With GLLB-SC, we obtain for tetragonal hafnium oxide HfO2 [P42/nmc] (under an applied pressure of 7.5 GPa) a calculated band gap of 7.7 eV. In the lab, HfO2 (phase not stated) at ambient pressure shows a band gap of 5.68 eV.

With CHGNet 0.3.0 (machine-learned potential), we obtain for orthorhombic tantalum oxide Ta2O5 [Cmmm] (-2% [010] uniaxial strain) a strain energy of 4.089 meV/atom and a uniaxial stress σ (positive in tension) of -4.746 GPa.

Calculations on trigonal BaSr2MgGe2O8 [P-3m1] (under biaxial strain of -1.5% in the (0001) plane) with r²SCANh yield a calculated E_g (direct) of 5.397 eV.

With PBEsol, we obtain for perovskite SrTaNO2 [I4/mcm] (under biaxial strain of +1.5% in the (100) plane) an orientationally averaged effective hole mass (harmonic average) of 0.376 m0, a strain energy of 7.278 meV/atom and a mean in-plane stress σ_∥ (positive = tensile) of 6.113 GPa.

Calculations on PbZrO2Se [P4mm] (+1% biaxial strain in the (100) plane) with LDA yield an orientationally averaged effective hole mass (harmonic average) of 0.529 m0, a strain energy of 1.686 meV/atom and a mean in-plane stress σ_∥ (positive = tensile) of 1.541 GPa.

With r2SCAN, we obtain for tetragonal indium gallium selenide In3GaSe4 [I422] (under an applied pressure of 0.5 GPa) a cell length a of 7.949 Å, a unit-cell edge length c of 6.772 Å, a density of 5.666 g/cm³ and a nearest-neighbor distance averaged over all atoms of 2.808 Å.

Calculations on tetragonal perovskite PbTiO3 (+1.6% [110] uniaxial strain) with r2SCAN yield an orientationally averaged effective hole mass (harmonic average) of 0.517 m0, a strain energy of 1.702 meV/atom and a uniaxial stress σ (positive in tension) of 2.195 GPa.

Calculations on monoclinic magnesium cadmium cobalt oxide MgCdCo2O4 [Pm] with PBEsol (remark: doubtful) yield a DOS near E_F (about ±0.2 eV) of 0.334 states/eV per atom and a near-E_F spin polarization of -92.28 %.

With MACE-MPA-0 (machine-learned potential), we obtain for orthorhombic scandium lead niobium oxide ScPb2NbO6 [Amm2] a bulk modulus of 93 GPa.

With PBE, we obtain for orthorhombic Mg4FeIn intermetallic [Cmcm] a magnetic moment per atom of 0.0 μB per atom.

Calculations on trigonal Nb2SSe2Te [P3m1] with vdW-DF-C09 yield a DOS near E_F (about ±0.2 eV) of 1.065 states/eV per atom.

Calculations on monoclinic Ag2Ni3Sn2 intermetallic [C2/m] (+0.75% [010] uniaxial strain) with rSCAN yield a DOS near E_F (about ±0.2 eV) of 0.575 states/eV per atom, a strain energy of 0.245 meV/atom and a uniaxial stress σ (positive in tension) of 0.527 GPa.

Calculations on orthorhombic tin silicide SnSi7 [Pmm2] with LDA yield a formation energy of 0.1 eV per atom.

With PBEsol, we obtain for rhombohedral silver copper oxide AgCu3O2 [R-3m] an orientationally averaged effective hole mass (harmonic average) of 0.486 m0.

With PET-OMat-S (machine-learned potential), we obtain for beta-MoGe2 [I4/mmm] (under biaxial strain of +1% in the (001) plane) (remark: without LO-TO splitting) a highest-frequency Γ mode without LO–TO splitting of 242 cm^-1.

With PBE, we obtain for a sheet of indium gallium sulfide InGaS2 (uniaxial strain ε_yy = +1.5%, y in-plane and ⊥ shortest lattice vector) (remark: doubtful) an electron affinity of 4.2 eV.